Simulation summary

[PBEsol] orthorhombic MnFePt₃Ni₃ in Pmmm, #47: mean atomic volume = 12.7 Å^3/atom
[r²SCAN+SOC] rhombohedral Au₂AgZn₄ (101̄1) surface in R3̄m, #166, thickness t = 11.1 Å (remark: doubtful: it includes the strain energy of another functional's geometry): surface energy σ = 1.10 J/m²
[r²SCAN] orthorhombic NiBi (100) surface in Cmcm, #63, thickness t = 7.4 Å: N(E) within ~0.2 eV of EF = 0.749 states/eV per atom
[optB88-vdW] tetragonal YRu₂GeSi (100) surface in I4mm, #107, thickness t = 6.2 Å (remark: doubtful: it includes the strain energy of another functional's geometry): surface energy σ = 2.13 J/m²
[LDA] La2NiCuO6 in R-3, (11-20) surface, 8.2 Å film (remark: doubtful: it includes the strain energy of another functional's geometry): surface energy σ = 1.40 J/m²
[r²SCAN] cubic ordered W₀.₅Mo₀.₅ in Fd3̄m, #227: lattice parameter along the a axis = 6.321 Å, volumetric mass density = 14.72 g cm⁻³, mean nearest-neighbour (NN) spacing = 2.737 Å, minimum atomic pair distance r_min = 2.737 Å
[HSE06] Y4As3Te in P63/mmc: N(E) within ~0.4 eV of EF = 0.216 states/eV per atom
[r²SCAN] orthorhombic IrGeP in Pmn2₁, #31, neutral V_Ge defect, 24-atom simulation cell, with respect to the elemental phases: formation energy = 2.69 eV
[PBEsol] orthorhombic Ca₃Zn in Cmcm, #63, neutral Bᵢ defect, calcium-rich, 24 atoms/cell (remark: doubtful): formation energy = 1.02 eV
[HSE06] orthorhombic CsB₂TaO₆ in Pmn2₁, #31, Re_Ta defect, 1/4 substitution (remark: doubtful: it includes the strain energy of another functional's geometry): substitution energy E_sub = 6.35 eV
[HSE06] orthorhombic CdSnPAs in I2₁2₁2₁, #24: electron band mass = 0.05 m_0
[AM05] orthorhombic LaY₂RhPd₂Sn₃ (010) surface in Amm2, #38, thickness t = 19.4 Å: calculated band-gap energy = 0.00 eV
[r²SCAN] A-site-ordered perovskite CaCu₃Mn₄O₁₂, Sb_Mn defect, 1/8 substitution: lattice parameter along the a axis = 7.283 Å, mean distance between the dopant and its 6 nearest neighbours = 1.971 Å, relative change in volume per atom = 2.843 %
[LAK] rhombohedral ordered Cs₀.₅K₀.₅O₄Br₀.₅Cl₀.₅ in R3m, #160: electron band mass = 0.92 m_0
[HSEsol] hexagonal YbNiAl (101̄0) surface in P6̄2m, #189, thickness t = 11.4 Å: work function φ = 2.69 eV
[PBEsol] SnGe2SiTe8 in P-4: lattice parameter along the a axis = 6.036 Å, c-axis lattice parameter = 10.93 Å, volumetric mass density = 5.476 g cm⁻³, mean nearest-neighbour (NN) spacing = 2.581 Å, average distance from Te to its 2 nearest neighbors = 2.626 Å
[r²SCAN+SOC] hexagonal LaRhSn (101̄0) surface in P6̄2m, #189, thickness t = 6.4 Å: work function φ = 2.45 eV
[PBEsol] BaRh2Zn2 in I4/mmm, neutral Rh interstitial, 25-atom cell, from the pure elements: formation energy = 1.13 eV
[r²SCAN+D3(BJ)] rhombohedral In₆AlP₆As in R3m, #160, neutral V_P defect (site 2 of 6), 42-atom simulation cell, with respect to the elemental phases (remark: doubtful: it includes the strain energy of another functional's geometry): formation energy = 2.90 eV
[rVV10] InGa3TeSe3 in P1: calculated occupied-unoccupied gap = 0.067 eV
[optB88-vdW] Ti5Ge in C2/m: N(E) within ~0.4 eV of EF = 1.287 states/eV per atom
[PBEsol] trigonal TaGe₂ in P3₂12, #153: N(E) within ~0.4 eV of EF = 0.323 states/eV per atom
[PBEsol] tetragonal La₂Pt₃InGa₄ in P4̄m2, #115, neutral Ptᵢ defect, 30-atom simulation cell, with respect to the elemental phases: formation energy = 0.65 eV
[r²SCAN+SOC] TaSi7C8 in Cm, neutral Si vacancy (site 6 of 7), 32-atom cell, from the pure elements: formation energy = 5.43 eV